## In-Sn compound In₃Sn (space group I4/mmm, no. 139)
r²SCAN results
states at the Fermi level: 0.45 per eV per atom

## Pd-Au-Al compound Pd₅AuAl (space group P4/mmm, no. 123)
r²SCAN results
mean interband ε2 from 800 to 2500 nm: 27